First-principles data

In2GaAlO6 (space group P-6m2), +4.5% shear strain between [0001] and [11-20] | MACE-MPA-0 (machine-learned potential) | energy relative to the unstrained structure 7.320 meV atom⁻¹ | σ_shear 4.482 GPa
ordered Si0.0625Ge0.9375 (space group P3m1, trigonal), (0001) in-plane biaxial strain of -1% | GGA-PBEsol | mean atomic volume 22.4 A^3/atom
ordered Hf0.6Zr0.4Se2 (space group P-3m1, trigonal), (0001) in-plane biaxial strain of +0.5% | PBE+D3(BJ) | strain perpendicular to the (0001) plane -0.195 %
Sc2InGaO6 (space group R3, rhombohedral), +3% [1-100] uniaxial strain | AM05 (remark: doubtful) | hole effective mass mh* harmonically averaged over directions 1.899 m_e